DFT results

- BeGeAs2 (space group R3m), (11-20) surface, 5.7 Å film: LDA E_vac − EF 5.50 eV
- (0001) 4H-Cu surface (space group P6_3/mmc), slab thickness = 6.2 Å: RPBE E_vac − EF 4.70 eV [measured: Cu (Fm-3m): work function 4.65 eV (clean metal electrode)]
- (100) rutile O2V surface (space group P4_2/mnm), slab thickness = 11.5 Å: GGA-PBE E_vac − EF 5.82 eV [measured: O2V (P21/c): work function 4.81 eV]
- delta′-NbN (space group P63/mmc), (10-10) surface, 5.2 Å film: rev-vdW-DF2 E_vac − EF 3.82 eV [measured: NbN (phase not stated): work function 3.92 eV]